crystal, space group, system, theory, remark, result
single O vacancy in the near-interface region of an amorphous Al2O3/(-201)-oriented β-Ga2O3 structure, -, "1.1 Å into the β-Ga2O3 from interface 1, total charge 0, reaction: the O vacancy + H2 → 2 H on its cations", HISS, one path at one site in one model; not checked against measurements, formation energy of the initial state from the neutral site and gas-phase H2 2.45 eV; saddle-point energy relative to the neutral site and H2 at infinite separation 2.68 eV; final-state energy relative to the isolated neutral site and gas-phase H2 1.25 eV
HZO (HfZrO4), "Pc, monoclinic", "Mn_Hf defect, total spin moment of 4 μB in the -1 charge state and 5 μB in the -2 charge state", r2SCAN, the host also self-traps holes; such energies were too low in their lab check, vertical emission energy for radiative hole capture at charge state -2 1.14 eV; vertical photoionization energy for hole emission from charge state -1 3.66 eV
aqueous-phase B–O bond-breaking reaction between HF and [BF2(OH)-OH]⁻, -, "3 additional explicit waters, etchant concentration 1 mol/L, direct mechanism with no adduct formation, alternative to the lowest-energy path located", ωB97M-V/C-PCM//B3LYP-D4, this method missed its lab check, activation free energy at 25 °C (largest rise from the reactants or any earlier minimum) 67.9 kJ mol⁻¹
free pair of neutral aluminum and chromium atoms, -, "zero of energy at infinitely separated atoms, lowest electronic state obtained", scalar-relativistic r²SCAN, not checked against measurements, interatomic potential energy U(r) at r = 1 Å 64.69 eV; interatomic potential energy U(r) at r = 1.1 Å 40.65 eV; interatomic potential energy U(r) at r = 1.2 Å 26.17 eV; interatomic potential energy U(r) at r = 1.3 Å 17.23 eV; interatomic potential energy U(r) at r = 1.4 Å 11.51 eV; interatomic potential energy U(r) at r = 1.5 Å 7.792 eV
amorphous In-Zn oxide (In:Zn = 1:5), -, "O atom (bonded to 4 Zn; 3.11 Å from the defect) at an O vacancy (charge 0; the missing O was bonded to 1 In and 3 Zn; nearest metals Zn at 1.7 Å, Zn at 1.8 Å, Zn at 2.1 Å, In at 2.2 Å and Zn at 2.9 Å)", HSE06 on r²SCAN geometries, such values missed their lab check; a learned potential made the glass; it may ionize in a larger cell, ¹⁷O quadrupolar coupling constant C_Q 2.68 MHz
gaseous AsMe2(iPr), -, name: isopropyldimethylarsine, binary-encounter-Bethe (BEB) theory on Hartree-Fock orbitals with an ωB97M-V threshold, not checked against measurements, peak electron-impact total ionization cross section (TICS) 18.0 Å²; position of the maximum in the electron ionisation cross-section 70 eV
"loss of the cyclo-CCHCHCHCH ligand from Rh(cyclo-CCHCHCHCH)(C2H4)2* to the Rh(111) surface, leaving Rh(C2H4)2*", -, -, harmonic transition-state theory on optB88-vdW//rev-vdW-DF2, the same calculation in rev-vdW-DF2 missed its lab check on barriers; the saddle has no imaginary mode on a rigid slab, log10 k_fwd (s⁻¹) at 200 °C 7.9; log10 k_fwd (s⁻¹) at 300 °C 8.8; log10 k_fwd (s⁻¹) at 400 °C 9.4; log10 of the backward rate constant in site⁻¹ s⁻¹ at 300 °C and unit coverages 12.2
an O vacancy near the interface of amorphous Al2O3 on bixbyite In2O3(001), -, "0.0 Å into the bixbyite In2O3 from interface 1, at a site bonded to 1 Al + 2 In", HISS, one site in one model; not converged with the cell's size; the same calculation in HSE06 missed its lab check, effective U for charge state +1 -0.75 eV
"HfO2 in the monoclinic P21/c phase, Sc substituting on 3.12% of cation sites and F on 1.56% of anion sites", -, "fully relaxed Hf31ScO63F supercell, one special quasi-random structure", LDA, -, mean static dielectric constant at fixed strain 17.3; lowest principal clamped static permittivity ε^S 14.2; intermediate principal static dielectric constant at constant strain 17.9; largest principal static dielectric constant at fixed strain 19.7
gas-phase dissociative electron attachment e⁻ + SiMe(NMe2)2 → SiMe(NMe2) + NMe2⁻, -, -, PBE0-D3(BJ)//ωB97X-D3(BJ), not checked against measurements, 0 K thermochemical threshold energy 1.88 eV
"In-Ga-Zn oxide (amorphous, 2:1:2 metal atomic ratio)", -, "In atom (bonded to 6 O; 3.63 Å from the defect) at interstitial H (charge -1; as H on metal; nearest metals Ga at 1.6 Å, Ga at 2.1 Å, Zn at 2.9 Å, Ga at 3.2 Å and Ga at 3.2 Å)", r2SCAN, "not checked against measurements; a learned potential made the glass; usually not the lowest form at this charge; without the cell's charged background, about 0.2 eV higher per unit of positive charge; with the core hole its sign may differ", In 1s BE shift (initial state only) vs. mean In BE of the defect-free film -0.32 eV; initial-state In 1s core-level binding energy shift relative to the same atom in the defect-free structure -0.01 eV
Mg at the (10-12)[1-210] symmetric tilt grain boundary in hcp Ru, -, "substituting for Ru, 2.92 solute atoms per nm²", PBEsol + Landauer transport, the same calculation in r2SCAN missed its lab check on pure metals' clean boundaries; may not be converged, segregation-induced change in GB specific resistance 0.077 fΩ m²; RA 0.621 fΩ m²; mean electron reflection probability 51.8 %; Landauer G/A 0.8342 ×10¹⁵ S/m²
MgO, Fm-3m, slip by 1/6[-1-12] on (111), HSE06 on r²SCAN geometries, not checked against measurements, "γ_usf with in-plane atomic positions held fixed and relaxation along the plane normal 1672 mJ/m²; generalized stacking fault energy (GSFE) at the end of the slip path, relaxed only normal to the fault plane 1671 mJ/m²"
InGaZnO4 (amorphous), -, "Zn atom (bonded to 4 O; 3.37 Å from the defect) at interstitial H (charge -1; as a hydroxyl; nearest metals In at 2.6 Å, Zn at 2.6 Å, Ga at 2.7 Å, In at 2.7 Å and In at 2.7 Å)", LAK on r²SCAN geometries, "such values missed their lab check; a learned potential made the glass; metals trap two of the electrons, and in HSE06 such forms are almost never as stable as charge +1", ⁶⁷Zn quadrupolar coupling constant C_Q -13.5 MHz
the reaction 3 IrF6(g) + 11/2 SiH2Cl2(g) → Ir3Si(s) + 9/2 SiF4(g) + 11 HCl(g), -, -, CCSD(T) with measured sublimation enthalpies and rev-vdW-DF2's formation energy of the solid, -, ΔH_r at 298 K -41.46 eV
free-standing (-101) slab of monoclinic (P21/c) HfO2 with 8 cation layers, -, NH3 coverage of 3 per 35 Å² on each side, r²SCAN+rVV10, not checked against measurements; some molecules are loosely bound and turn easily; sensitive to the arrangement of H, mean cation–anion bond length in cation layer 7 (numbered from the higher-vacuum-level side) 2.125 Å; mean cation–anion bond length in cation layer 8 (numbered from the higher-vacuum-level side) 2.146 Å
formation of [Fe(C6H4N3)(H2O)5]⁺ from [Fe(H2O)6]²⁺ and C6H4N3⁻ with release of H2O in aqueous solution, -, "ligand, in any protonation state: benzotriazole", ωB97M-V/SMD//B3LYP-D4 with 12 explicit outer waters, this method missed its lab check; the method's mean absolute error on like measurements is 1.8 log units, base-10 logarithm of the binding constant K at 25 °C 4.0; standard Gibbs free energy of reaction at 25 °C -22.7 kJ mol⁻¹
reaction Ni(CO)4* → Ni(CO)3* + CO* on Al/Ni-terminated NiAl(110) precovered with 4.3 C2H5 per nm², -, 0.94 nm² surface supercell, optB88-vdW//rev-vdW-DF2, "the same calculation in rev-vdW-DF2 missed its lab check on clean surfaces' barriers; the layer rearranges into a higher form than its reference, and a lower one may exist; it binds differently on the clean surface", difference in gas-referenced transition-state energy between the covered and clean surfaces (covered − clean) 0.98 eV
gallium arsenide (GaAs), -, "nearest-neighbor V_Ga–O_As pair, charge state -2", r2SCAN, "such values missed their lab check, which had only other elements; one k-point can split like atoms by about 0.3 eV", "initial-state Ga 2p BE shift vs. the perfect crystal (avg. of 3 atoms, 2.7 Å from defect center) 0.21 eV; initial-state Ga 2p BE shift vs. the perfect crystal (avg. of 6 atoms, 4.2 Å from defect center) -0.63 eV"
free-standing (101) slab of polar orthorhombic (Pca21) ZrO2 with 8 cation layers, -, "c-axis polarization, 1 NH3 added to each side of the slab, in-plane cell area 37 Å²", one-shot HSE06 on r²SCAN+rVV10 orbitals and geometries, this method missed its lab check; it may have no barrier to the lower form; sensitive to the arrangement of H; only metastable; the k-mesh can miss a band edge, bulk-referenced ionization potential of the positively polarized surface 6.85 eV; bulk-referenced IP on the negative side of the polarization 8.12 eV
surface reaction PO(ads) → O(ads) + P(ads) on Si-terminated NiSi2(111), -, -, rev-vdW-DF2, -, "d(O–P) at the transition state for the bond being cleaved 2.53 Å; transition-state imaginary-mode wavenumber with immobile slab atoms, sign dropped 164 cm^-1; net Bader charge of the adsorbate at the transition state -1.65 e; ZPE difference between transition state and initial state -0.03 eV"
intermediate in the aqueous cleavage of the Si-Si bond of SiH(OH)-SiH2 in the ring SiH(OH)(SiH2)4 (a cluster model of amorphous silicon) by water, -, "3 further explicit waters, in pure water, direct path with no adduct; at this point: with the bond broken and a new group on the center", B3LYP-D4/C-PCM, -, Si–Si(leaving group) distance 4.280 Å
freestanding ZnO thin film with (110) surfaces and 5 cation layers derived from the Fm-3m rocksalt structure, -, pristine surface, HSE06 on r²SCAN+rVV10 geometries, not checked against measurements, energy of the crystal that it was cut from relative to the bulk wurtzite (P63mc) phase 265.5 meV per cation
gaseous PtI4, -, name: platinum tetraiodide, ωB97X-D3(BJ), -, platinum–iodine distance (centre to ligand) 2.520 Å; θ_min(I–Pt–I) 95 degrees; θ_max(I–Pt–I) 145 degrees